Task: estimate the r2SCAN+U result for the (2-1-16) facet of Zn2CoTeO6 (R3, no. 146) (on: anion).
Answer: adsorption energy of H on an anion -1.58 eV